First-principles data

CdSr3CaO5 (space group Cm) by HSE06 (remark: doubtful: it includes the strain energy of another functional's geometry) -> energy of mixing from CdSr4O5 and CdCa4O5 in the C2/m structure 14.17 meV/atom
CdSrCa3O5 (space group Cm) by PBEsol+D3 (remark: doubtful: it includes the strain energy of another functional's geometry) -> energy of mixing from CdSr4O5 and CdCa4O5 in the C2/m structure 14.62 meV/atom